DFT-PBEsol gives the Li-Au compound Li2Au [I4/mcm] an atomic volume of 17.5 A^3/atom. PET-MAD-S 1.6 (machine-learned potential) predicts that MgAl2CSi [P3m1] (pressure: 3 GPa) has an atomic volume of 14.7 A^3/atom. DFT-PBE predicts that rock salt AlP [Fm-3m] has an atomic volume of 16.3 A^3/atom. MACE-MPA-0 (machine-learned potential) predicts that InGa2AlO6 [R3] (+0.75% biaxial strain in the (0001) plane) has an atomic volume of 10.4 A^3/atom.